We ran DFT (PBEsol) on the Zr-Cu-Ga compound Zr4CuGa (P4/mcc) (remark: without LO-TO splitting) and found that its highest phonon wavenumber at q = 0 (without LO–TO splitting) is 259 cm-1.
When the Ba-Pd-Zn compound Ba3Pd2Zn4 (C2/m) is calculated with DFT (PBEsol) (remark: without LO-TO splitting), the highest phonon wavenumber at q = 0 (without LO–TO splitting) is 169 cm-1.